DFT results

Within scalar-relativistic r2SCAN, a two-atom system of uncharged O and Cu in free space (lowest-lying state found, taken as positive with the positive pole at Cu) is found to have a dipole moment at R = 0.9 Å of 0.12 D, a dipole moment at R = 1 Å of 0.87 D, a dipole moment at R = 1.1 Å of 0.99 D, a dipole moment at R = 1.2 Å of 1.93 D, a dipole moment at R = 1.3 Å of 2.69 D and a dipole moment at R = 1.4 Å of 3.27 D.
gaseous Ga(dmae)3 (dmae: 2-dimethylaminoethoxo) was studied in PBE0-D3(BJ), where its μ equals 0.89 D, its energy of the highest occupied molecular orbital equals -6.10 eV, its calculated HOMO-LUMO energy gap equals 5.90 eV, its ZPVE equals 1144.4 kJ mol⁻¹, its standard molar entropy at 298 K equals 659 J/(mol K) and its harmonic frequency of the strongest IR band equals 1157 1/cm.